Simulation summary

C40 TaSi2 (11-20) in P6_422, t_film = 3.2 Å
functional: DFT-HSE06
work function: 4.41 eV
measured: TaSi2 (P6222): work function 4.71 eV (298 K)

β-Li3PO4 in Pmn2_1, N_O defect (site 3 of 3), on 1 of 16 sublattice sites
functional: optPBE-vdW
total spin moment ms of the cell: 0.999 μB
largest on-site spin moment: 0.524 μB

LiPdH in P4/mmm, (110) surface, 9.7 Å film
functional: WC
remark: doubtful
work function: 3.05 eV

Al3 Ir1 La1 (100) in I4mm, t_film = 8.6 Å
functional: vdW-DF-C09
remark: doubtful
D(E) averaged from about 0.2 eV below to about 0.2 eV above EF: 0.639 states/eV per atom

Pt2 Sn1 U1 (11-20) in P6_3/mmc, t_film = 6.2 Å
functional: DFT-PBEsol
average nearest-neighbor distance: 2.688 angstrom
extent of the slab's atomic coordinates along the surface normal: 4.514 angstrom
smallest interatomic separation: 2.638 angstrom

Al3 In2 P2 Sb3 in Cm, O_i^0 defect, 30-atom supercell, referenced to the pure elements
functional: MACE-MPA-0+D3(BJ) (machine-learned potential)
formation energy E_f: -3.14 eV

Al6 Cu6 Ti1 in C2/m, Ge_Al defect (site 2 of 3), on 1 of 12 sublattice sites
functional: DFT-HSE06
remark: doubtful: it includes the strain energy of another functional's geometry
energy of substitution: 0.60 eV

Cu2 In1 Sc2 (100) in P4/mbm, t_film = 14.3 Å
functional: r2SCAN+SOC
D(E) averaged from about 0.2 eV below to about 0.2 eV above EF: 0.806 states/eV per atom

Ac1 O3 Sc1 in Imma, Zr_Ac defect, on 1 of 8 sublattice sites
functional: DFT (LDA)
remark: doubtful: differences from other cells or methods may come from unequal k-meshes, smearings or other settings
largest on-site spin moment: 0.551 μB

Pt5 S8 Se2 in P-3m1, As_Se defect, on 1 of 6 sublattice sites
functional: DFT-r2SCAN
remark: doubtful: it includes the strain energy of another functional's geometry
energy of substitution: 0.76 eV

Ag2 Ba2 Sn1, (010) film, thickness t ≈ 13 Å (ordered-cell indices), Cu substitution at the outermost Ag sites
functional: DFT-PBEsol
D(E) averaged from about 0.2 eV below to about 0.2 eV above EF: 0.440 states/eV per atom

Ag5 Bi1 Sc6 in Immm, Vac_Ag^0 defect (site 3 of 3), 24-site supercell
functional: DFT-r2SCAN
D(E) averaged from about 0.4 eV below to about 0.4 eV above EF: 0.938 states/eV per atom

Al2 Ca2 Ga1 in C2/m, Ga_Al^0 defect (9-fold site), 30-site supercell
functional: DFT-HSE06
D(E) averaged from about 0.4 eV below to about 0.4 eV above EF: 0.345 states/eV per atom

Fe1 Ni5 in P4/mmm
functional: EAM (force field)
G_Hill: 109.4 GPa
E_VRH: 281.2 GPa
c11: 376.1 GPa
c12: 79.45 GPa
c13: 189.4 GPa
c33: 300.8 GPa

Pt3AuZn4 in P4/mmm, Ni substituting for Pt (site 2 of 2), 1 in 12
functional: DFT-r2SCAN
length of lattice vector a: 2.851 angstrom
length of lattice vector c: 14.18 angstrom
⟨d⟩ from the doped site to its 12 NNs: 2.675 angstrom
lattice volume change on a per-atom basis: -0.929 %

Al1 Cu4 Ga3 Y2 in Amm2
functional: DFT-PBEsol
ρ: 6.657 g cm⁻³
average nearest-neighbor distance: 2.541 angstrom
length of lattice vector a: 5.739 angstrom
lattice parameter b: 5.975 angstrom
length of lattice vector c: 9.721 angstrom
average distance d_avg from Ga to the 5 nearest atoms: 2.419 angstrom